DFT results

| formula | space group | functional | remark | result |
|---|---|---|---|---|
| Al3IrTe6 | P-31c | r2SCAN+rVV10 | - | mean atomic volume 38 Å³/atom |
| actinium phosphide | P6_3/mmc, no. 194 | DFT (r2SCAN) | - | ρ 6.79 g/cm^3; cohesive energy of the solid 5.16 eV per atom |
| In8CsAs7Te2(001) | P-4m2, no. 115 | DFT (r2SCAN) | - | specific surface energy 0.3 J/m^2 |
| Ni3Cu2Al5 | R-3m | DFT (r2SCAN) | - | magnetic moment per atom 0.0 Bohr magnetons per atom |
| zirconium telluride Zr3Te2 | I4/mmm, no. 139 | DFT-LDA | - | magnetic moment per atom 0.0 Bohr magnetons per atom |
| rubidium lithium aluminum arsenide Rb2LiAlAs2 | Ibam, no. 72 | HSE06+D3 | - | computed minimum direct energy gap 2.63 eV; computed energy gap including spin-orbit interaction 2.45 eV; ρ 3.98 g/cm^3; formation energy ΔE_cp relative to the most competing phases -68 meV atom⁻¹ |
| calcium neodymium aluminum oxide CaNdAlO4 | P4/nmm, no. 129 | hybrid DFT (HSE06) | without spin-orbit coupling | HSE06 conduction-band complexity factor 1.2; effective mass m* of electrons along the axis of smallest mass from the HSE06 hybrid functional 0.54 m_e; largest principal electron effective mass (HSE06) 2.43 m_e; HSE06 minimum direct CB1–CB2 splitting near the CBM 1.03 eV; assured n-type complexity factor calculated with the HSE06 hybrid functional 1.2; assured electron DOS mass m_de calculated with the HSE06 hybrid functional 0.80 m_e |
| scandium rhodium oxide ScRhO3 | Pnma, no. 62 | DFT (r2SCAN) | - | mean atomic volume 10 Å³/atom |